At the r²SCAN+rVV10 level, cubic TiC(100) grown on hexagonal VB2(10-12) shows an ideal work of separation of 4.05 J/m2, a minimum interfacial distance of 1.67 Å and a ΔΦ (TiC relative to VB2) of 0.71 eV.

At the dielectric-dependent PBE0 level, monolayer WSe2 with an a-Sc0.9Ta0.1O1.37N0.15 overlayer (remark: a learned potential made the glass; this method failed its lab check) shows a theoretical insulator band gap of 4.843 eV.

According to r²SCAN+rVV10 with HSE06 band edges, cubic Y2O3(110) covered by cubic GeTe(110) has an E_v(GeTe) - E_v(Y2O3) of 2.94 eV and an E_c(GeTe) - E_c(Y2O3) of -2.46 eV.

According to r²SCAN with HSE06 band edges, a-SiO2 covered by Pb (remark: a learned potential made the glass; doubtful) has an E_F − E_v at the interface of 5.415 eV.